Simulation summary

DFT-r2SCAN predicts that Pd impurity in WC (P-6m2) (element-rich limits at μ_i = μ_i(pure element) or where a vacancy formation energy reaches zero, other compounds neglected) (remark: this method missed its lab check; this route is in doubt) has an equilibrium activation energy of diffusion by C vacancies, from its most stable site (W-rich) of 9.14 eV and an equilibrium activation energy of diffusion by C vacancies, from its most stable site (C-rich) of 10.52 eV. RPBE on r²SCAN geometries gives dissolved Cd in TiC (Fm-3m) (rich limits set by the pure elements or spontaneous vacancies, ignoring other compounds) (remark: the same calculation in r2SCAN missed its lab check) an equilibrium activation energy of diffusion by C vacancies, from its most stable site (Ti-rich) of 2.79 eV and an equilibrium activation energy of diffusion by C vacancies, from its most stable site (C-rich) of 3.29 eV.